Simulation summary

* NiFe3Sb7As in Pm: AM05 (remark: doubtful: it includes the strain energy of another functional's geometry) alloy formation enthalpy from the P2/m parent compounds Fe3NiSb8 and Fe3NiAs8 20.20 meV/atom